{"compound": "Al₃Ni₂", "space_group": "P3̄m1", "system": "germanium diffusion by exchange with a vacancy, on Al's site, paired with a vacancy of Al", "method": "DFT (r2SCAN)", "Bader atomic charge of germanium in the transition-state configuration [e]": -0.36, "local magnetic moment on Ge in the transition state [Bohr magnetons]": 0, "relaxation volume ΔV_rel at the transition state [Å^3]": -3.0, "d_min(Ge-Ni) at the TS [angstrom]": 2.40, "d_min(Ge-Al) at the TS [angstrom]": 2.74}
{"compound": "clean p(2×2)-reconstructed Ge(100) surface with asymmetric (buckled) dimers after uptake of 12.5 S atoms/nm²", "system": "removal of one surface atom as GeS(g), 1.28 nm² cell", "method": "RPBE//r2SCAN+rVV10", "remark": "not checked against measurements; a rebuilt layer, which a real surface needn't reach; an upper bound", "energy cost of removal at the easiest site found, with any ligands abstracted from the surface [eV]": 1.87}
{"compound": "a Si dangling bond (backed by three C) near the interface of nitrided SiO2 on the polar faces of 4H-SiC", "system": "0.7 Å into the 4H-SiC from interface 1, the Si face, (0001), of 4H-SiC against nitrided SiO2, total charge 0, reaction: Si-H + HF → Si-F + H2", "method": "hybrid DFT (HSE06)", "remark": "one path at one site in one model; not checked against measurements", "ETS − EIS [eV]": 1.76}
{"compound": "clean Si(111)-2×2 with adatoms", "system": "reaction GeH3SiH3(g) → GeH2SiH3* + H* (dissociative adsorption; GeH2SiH3 goes to the Si adatom and H to the Si rest atom) at an adatom and the nearest rest atom (bare Si and bare Si), 1.54 nm² cell", "method": "transition-state theory on r2SCAN+rVV10", "remark": "this method missed its lab check on barriers", "log10 of the reaction rate per free site in s⁻¹ from the gas at 1 Torr and 400 °C": 2.6, "log10 of the reaction rate per free site in s⁻¹ from the gas at 1 Torr and 600 °C": 2.6, "log10 of the reaction rate per free site in s⁻¹ from the gas at 1 Torr and 800 °C": 2.6, "log10 of the reaction rate per free site in s⁻¹ from the gas at 1 Torr and 1000 °C": 2.7, "log₁₀ of the first-order rate constant for reaction from the adsorbed state, in s⁻¹, at 400 °C": 10.5, "log₁₀ of the first-order rate constant for reaction from the adsorbed state, in s⁻¹, at 600 °C": 10.9}
{"compound": "bare Pt(111)", "system": "ordered monolayer of the phosphonic acid C4H11O3P (R-PO(OH)2 → RPO3H* + ½ H2, R = butyl), 4.28 molecules per nm², 2 per cell", "method": "optB88-vdW on rev-vdW-DF2 geometries", "remark": "this kind of calculation missed its lab check; such changes were mostly too negative; noisy by about 0.05 eV", "change in work function after coating (Δφ) [eV]": -2.03}
{"compound": "C_1 on Hf(0001)", "method": "r2SCAN+rVV10", "remark": "this method missed its lab check on barriers; the adatom is metastable, as it's lower once it enters or rearranges the surface; it may sink or react before it hops; the program warned about an electronic state; the slab's magnetism may be an artefact", "minimum activation energy for surface diffusion by hopping [eV]": 0.999}
{"compound": "amorphous oxide with a metal composition of In:Ga:Zn = 5:1:6", "system": "O atom (neighbours Ga at 2.07 Å (which has 4 O), In at 2.16 Å (4 O), In at 2.18 Å (5 O), Zn at 2.18 Å (5 O); 2.15 Å from the defect) at an O vacancy (charge 0; the missing O was bonded to 2 In and 1 Ga; nearest metals In at 1.6 Å, Ga at 1.7 Å, In at 2.4 Å, Zn at 3.3 Å and In at 3.6 Å)", "method": "HSE06 on r2SCAN geometries", "remark": "such values missed their lab check; a learned potential made the glass; it may ionize in a larger cell", "¹⁷O quadrupole coupling constant (C_Q) [MHz]": -2.50, "ηQ": 0.79}
{"compound": "ordered Ga₀.₈₇₅Al₀.₁₂₅As", "space_group": "F4̄3m", "system": "manganese interstitial, an ordered alloy", "method": "DD-RSH-CAM", "remark": "a lower state may be missing; this method missed its lab check on levels", "0–0 transition energy for hole capture starting from charge state +1 [eV]": 1.43, "lattice reorganization energy λ (h⁺ capture, initial q = +1) [eV]": 0.46, "emission peak energy for radiative hole capture in charge state +1 [eV]": 0.97, "photoluminescence linewidth at 300 K for recombination of a valence-band hole with the defect in charge state +1 [eV]": 0.37}
{"compound": "cleavage of cyclo[CH(SiCl₃)CHCHCHCH]* to cyclo[CH(SiCl₂)CHCHCHCH]* + Cl* on HfSi(210), Si termination, with axis lengths b < c < a", "method": "harmonic transition-state theory on r2SCAN+rVV10//rev-vdW-DF2", "remark": "the same calculation in rev-vdW-DF2 missed its lab check on barriers", "decadic logarithm of the forward rate coefficient in s⁻¹ at 200 °C": 7.3, "decadic logarithm of the forward rate coefficient in s⁻¹ at 300 °C": 8.0, "decadic logarithm of the forward rate coefficient in s⁻¹ at 400 °C": 8.6, "log₁₀(k_−1/s⁻¹), reverse step, per site with θ = 1 for each reacting adsorbate, T = 300 °C": -9.6, "log10 γ at 300 °C, γ = reaction probability per gas-surface collision": -0.1}
{"compound": "amorphous In-Ga oxide (In:Ga = 1:5)", "system": "In atom (bonded to 6 O; 3.32 Å from the defect) at an O vacancy with one H 2.8 Å away (charge -1; as H on metal; the missing O was bonded to 3 Ga; the metals nearest to the vacant site are Ga at 1.5 Å, Ga at 1.7 Å, Ga at 2.2 Å, Ga at 3.2 Å and Ga at 3.3 Å)", "method": "LAK on r2SCAN geometries", "remark": "such values missed their lab check, which had only other elements; a learned potential made the glass; metals trap two of the electrons, and in HSE06 such forms are almost never as stable as charge +1", "¹¹⁵In quadrupolar coupling constant C_Q [MHz]": -149}
{"compound": "amorphous oxide with a metal composition of In:Ga:Zn = 2:1:1", "system": "In atom (bonded to 6 O at 2.08 to 2.58 Å), defect-free, quenched sample 8", "method": "DFT (r2SCAN)", "remark": "such values missed their lab check, which had only other elements; a learned potential made the glass", "¹¹⁵In quadrupolar coupling constant C_Q [MHz]": 233, "ηQ": 0.35}
{"compound": "clean InP(110) surface", "system": "S atom (bonded to 2 H, and to In of the surface) of intact adsorbed H2S, coverage 0.68 per nm²", "method": "PBEsol ΔSCF on r2SCAN+rVV10 geometries", "remark": "its lab check passed, but had no case like this", "S 2p3/2 binding energy (referenced to the vacuum level of the adsorbate-free surface, calibrated to one measured line) [eV]": 168.29}